Calculated properties

intermetallic NiGaSn [F-43m] / HISS / average DOS within approximately ±0.4 eV of the Fermi level 0.252 states/eV per atom
SrMgSc2Au4 [R-3m], Hf substituting for Sc, 1 in 8 / r²SCAN / average DOS within approximately ±0.4 eV of the Fermi level 0.579 states/eV per atom
Cu2SnTe3 (copper tin telluride) [Cm], Mg_Sn defect, 1 in 5 / HSE06 / average DOS within approximately ±0.4 eV of the Fermi level 0.247 states/eV per atom
Sc3SiC [Pm-3m], Al_Si defect, 1 in 7 / LDA / average DOS within approximately ±0.4 eV of the Fermi level 0.417 states/eV per atom
intermetallic Au2Ag2Sn [C2/c] / r²SCAN / average DOS within approximately ±0.4 eV of the Fermi level 0.270 states/eV per atom
Hf2TiC3 [P-3m1], Si substituting for C (site 3 of 4), 1 in 24 / MS-PBEl / average DOS within approximately ±0.4 eV of the Fermi level 0.160 states/eV per atom
VMo2CrN4 (vanadium molybdenum chromium nitride) [P3m1], neutral v_V defect, 32-atom cell / HSE06 / average DOS within approximately ±0.4 eV of the Fermi level 0.210 states/eV per atom / spin polarization near the Fermi level 8.53 % / M_tot per cell 9.471 Bohr magnetons / highest spin moment of any atom 2.461 Bohr magnetons
Si2CGe [Pmm2], neutral V_Ge defect (site 3 of 3), 48-atom cell / PBEsol / average DOS within approximately ±0.4 eV of the Fermi level 0.169 states/eV per atom
intermetallic Y2PtGa8 [P4/mmm] / r2SCAN+SOC / average DOS within approximately ±0.4 eV of the Fermi level 0.314 states/eV per atom
Sc3CoIn3Ge2 (scandium cobalt indium germanide) [P31m] / r²SCAN / average DOS within approximately ±0.4 eV of the Fermi level 0.414 states/eV per atom
intermetallic TiRuPtAl [P4mm], Zr_Ti defect, 1 in 8 / HSE06 / average DOS within approximately ±0.4 eV of the Fermi level 0.293 states/eV per atom
NbW4MoC6 [P-6m2], neutral W vacancy (site 2 of 2), 48-atom cell / HSE06 / average DOS within approximately ±0.4 eV of the Fermi level 0.201 states/eV per atom
CsUCuSe3 (cesium uranium copper selenide) [Cmcm] / optPBE-vdW / average DOS within approximately ±0.4 eV of the Fermi level 0.756 states/eV per atom / spin polarization near the Fermi level 98.53 % / highest spin moment of any atom 2.066 Bohr magnetons
intermetallic Sc4Ag2ZnAl [R-3m], neutral Ag_Al defect, 32-atom cell / LDA / average DOS within approximately ±0.4 eV of the Fermi level 0.979 states/eV per atom
MoB (molybdenum boride) [C2/c], Ru_Mo defect, 1 in 14 / PBEsol / average DOS within approximately ±0.4 eV of the Fermi level 0.447 states/eV per atom
intermetallic PtAu2Zn [I-4m2] / HSE06 / average DOS within approximately ±0.4 eV of the Fermi level 0.211 states/eV per atom
intermetallic Ba3MgAg2 [P4/mmm] / PBEsol / average DOS within approximately ±0.4 eV of the Fermi level 0.883 states/eV per atom
intermetallic Mg3Au4Sn [Im-3m], Ga_Sn defect, 1 in 4 / r2SCAN+SOC / average DOS within approximately ±0.4 eV of the Fermi level 0.274 states/eV per atom
HfNi2As2 [P-3m1], neutral Hf vacancy, 30-atom cell / HSE06 / average DOS within approximately ±0.4 eV of the Fermi level 0.394 states/eV per atom
In4HgSe3 (indium mercury selenide) [Pmn21] / PBEsol / average DOS within approximately ±0.4 eV of the Fermi level 0.094 states/eV per atom / polycrystalline shear modulus in the Voigt-Reuss-Hill approximation 5.58 GPa / Young's modulus (Voigt–Reuss–Hill average) 15.87 GPa / VRH Poisson's ratio 0.423 / longitudinal sound speed in the polycrystalline material 2.693 km s⁻¹ / polycrystalline shear wave velocity 0.984 km s⁻¹
Ti7BiGa4N4 (titanium bismuth gallium nitride) [P-3m1], far pair / PBEsol / average DOS within approximately ±0.4 eV of the Fermi level 0.485 states/eV per atom / defect pairing energy (negative when pairing is favourable) 0.015 eV
Y3ZnAl2 [P4/mmm], neutral O interstitial, 24-atom cell / LDA / average DOS within approximately ±0.4 eV of the Fermi level 0.545 states/eV per atom
La4Cu3S4O4 [Fmm2], neutral La_i defect, 30-atom cell / r2SCAN+D3(BJ) / average DOS within approximately ±0.4 eV of the Fermi level 0.137 states/eV per atom
TaWN (tantalum tungsten nitride) [P31m] / PBEsol / average DOS within approximately ±0.4 eV of the Fermi level 0.486 states/eV per atom